Compound, Symmetry, Case, Method, Remark, Result
a single H adatom on Mo(100), -, -, transition-state theory on r2SCAN+rVV10, "this method missed its lab check on barriers; the search for paths was incomplete; the slab's magnetism may be an artefact; the prefactor is assumed, and may be tenfold off", "rate constant k_hop(25 °C) per path, easiest direction 2.1e+08 s⁻¹; rate constant k_hop(100 °C) per path, easiest direction 2.1e+09 s⁻¹; rate constant k_hop(250 °C) per path, easiest direction 3.1e+10 s⁻¹; rate constant k_hop(400 °C) per path, easiest direction 1.5e+11 s⁻¹"
zirconium silicate, No. 141, "defect pair of F replacing O and a H interstitial, charge +1, spin 1/2, about C1 symmetry, nucleus: H with 1 O at 0.99 Å, part of the defect, 2.83 Å from the atom with the most spin", hybrid DFT (HSE06), this charge is never the stable one, ¹H A-tensor principal component of least magnitude 2.59 MHz; intermediate-magnitude principal value of the ¹H hyperfine tensor 2.80 MHz; ¹H HFC A_zz (principal value of largest magnitude) 11.5 MHz
a-InGaZnO4 with interstitial Cl, -, "at a site where it rests at charge -1 as a chloride ion, with Cl bonded to Ga at 2.47 Å, In at 2.67 Å, Zn at 2.76 Å, In at 2.97 Å, Fermi level at the conduction band minimum, against ½Cl2", DD-PBE0, a learned potential made the glass; not checked against measurements; one site in one model, "defect formation energy, q = -1 -1.28 eV"
Si-Si bond cleavage in SiH(SiH3)2-SiH3 (a cluster model of silicon) by HF2⁻ in aqueous solution, -, "6 added explicit waters, c(etchant) = 1 mol/L, along the associative path", r2SCAN-D4/SMD//B3LYP-D4, this method missed its lab check, "ΔG_RC relative to isolated reactants (T = 25 °C) 32.4 kJ/mol; first transition-state free energy referenced to the reactants at infinite separation (silicon–fluorine bond formation, 25 °C) 86.2 kJ/mol; relative free energy ΔG of the adduct IM1 at 25 °C (separated reactants taken as zero) 75.0 kJ/mol; Gibbs free energy of the second intermediate (bond cleaved, new group on the central atom) relative to the separated reactants at 25 °C 124.5 kJ/mol; Gibbs free energy of TS3 (2 H transfers) relative to the separated reactants at 25 °C 125.8 kJ/mol; ΔG of the product complex vs. separated reactants (25 °C) -23.0 kJ/mol"
bilayer of GaSe-type GaInSe2 (Se-In-Ga-Se from the bottom) on ZrSe2 in AbC BccB stacking, -, "stacking sequence read from the bottom up, capital letters denote anions, lattice-matched by strain", optB86b-vdW, not checked against measurements, computed bandgap energy 0.58 eV
4H-silicon carbide, No. 186, "defect pair of B replacing C and a F interstitial, 4H polytype, charge -1, spin 1/2, on the quasi-cubic site of C, about Cs symmetry, nucleus: Si with 3 C at 1.88 to 1.90 Å and 1 B at 1.91 Å, 1.91 Å from the atom with the most spin", DD-PBE0 on HSE06 geometries, this charge is never the stable one, spin density integrated over the atom's Voronoi cell 0.056 electrons
"shorted FeCAP made of (001)-oriented Pca21 Hf0.5Zr0.5O2 and (111)-oriented, titanium-terminated TiN electrodes", -, "8 cation planes thick, ordered alloy, rock-salt TiN strained to fit the film, abrupt single-domain model, polarization counted from cubic fluorite, with W in place of the metal of the electrode's first plane at its top interface, polarized away from the top interface, planes counted from the interface that the polarization points away from", r2SCAN+rVV10, not checked against measurements; the film became distorted at an interface, layer-resolved out-of-plane cation–anion polar shift (cation layer 2) 0.24 angstrom; layer-resolved out-of-plane cation–anion polar shift (cation layer 3) 0.24 angstrom; layer-resolved out-of-plane cation–anion polar shift (cation layer 4) 0.25 angstrom; layer-resolved out-of-plane cation–anion polar shift (cation layer 5) 0.24 angstrom; layer-resolved out-of-plane cation–anion polar shift (cation layer 6) 0.24 angstrom; layer-resolved out-of-plane cation–anion polar shift (cation layer 7) 0.16 angstrom
pristine α-Al2O3(0001), -, "surface Al atom (bonded to 3 O, and to N of the adsorbate; 0.5 Å above the adsorbate-free surface's top heavy atom) beside the adsorbed product of the step SiH3* → SiH2* + H* (earlier: SiH3(NiPr2) dissociates at its bond to NiPr2), 0.73 nm⁻² coverage", HSE06 ΔSCF on r2SCAN+rVV10 geometries, "its lab check passed, but had no case like this; the product may have lower forms", E_B(Al 2p3/2) − E_B(substrate Al 2p3/2) -0.28 eV
bare Ta(110), -, "ordered monolayer of the carboxylic acid C7HF5O2 (R-COOH → RCOO* + ½ H2, R = pentafluorophenyl), 3.26 molecules per nm², 2 per cell", rev-vdW-DF2, "not checked against measurements; a carboxylate has bent over, and binds through its carbon too", "per-molecule reaction energy ΔE_r (from the uncoated surface and gaseous reactant, ΔE_r < 0 favorable) -4.06 eV; areal reaction energy ΔE/A (uncoated surface and gas as reference, ΔE < 0 favorable) -13.2 eV/nm²"
ruthenium monosilicide, No. 221, "relaxed [100] tensile loading at a fixed hydrostatic pressure of 4 GPa, with the pressurized crystal as the stress and strain reference", DFT (r2SCAN), past the first instability in r2SCAN, ρv² of the slowest elastic wave at 8.8% elongation 41.1 GPa; ρv² of the slowest elastic wave at 10% elongation 24.1 GPa
reactant complex of the gas-phase abstraction Ru(dmbd)(CO)3 + F → Ru(CH3C(CH2)C(CH2)CH2)(CO)3 + HF, -, "doublet; dmbd: 2,3-dimethylbutadiene", ωB97X-D3(BJ), -, C-H bond length (bond that breaks during the reaction) 1.10 angstrom; C–H Mayer BO (bond cleaved in the reaction) 0.93; F–H separation for the bond created by the reaction 2.42 angstrom; bond order (Mayer) of the F–H bond formed on going from reactants to products 0.00
Si-terminated HfSi(210) slab with CO2 adsorbed (bulk axes b < c < a), -, -, rev-vdW-DF2, -, shortest O–Hf bond length between adsorbate and surface 2.18 angstrom; shortest C–Hf bond length between adsorbate and surface 2.29 angstrom; largest O-C bond length inside the adsorbate 1.27 angstrom